PBEsol on r2SCAN geometries run on substitutional Au on the W site in amorphous W36Si14N50, site-averaged (remark: not checked against measurements; a learned potential made the glass; some hops differ from the host atom's; only 2 sites gave a value; sites were chosen for an easy hop of the host's atom) finished: binding energy with an adjacent tungsten vacancy, positive when binding is favorable = 0.73 eV
RPBE on r2SCAN geometries run on substitutional K on the W site in amorphous WSi2, site-averaged (remark: not checked against measurements; a learned potential made the glass; some hops differ from the host atom's; only 2 sites gave a value; sites were chosen for an easy hop of the host's atom) finished: binding energy with an adjacent tungsten vacancy, positive when binding is favorable = 2.29 eV
PBEsol on r2SCAN geometries run on Ga on W's site in amorphous W2C, mean over sites (remark: not checked against measurements; a learned potential made the glass; only 1 site gave a value; sites were chosen for an easy hop of the host's atom) finished: binding energy with an adjacent tungsten vacancy, positive when binding is favorable = -1.17 eV, migration barrier into a neighboring W vacancy = 0.66 eV, relative activation energy for vacancy hopping vs W (barrier difference less binding) = 0.87 eV
PBEsol on r2SCAN geometries run on Re on W's site in amorphous Ni55W45, mean over sites (remark: not checked against measurements; a learned potential made the glass; only 1 site gave a value; sites were chosen for an easy hop of the host's atom) finished: binding energy with an adjacent tungsten vacancy, positive when binding is favorable = -0.01 eV, migration barrier into a neighboring W vacancy = 1.05 eV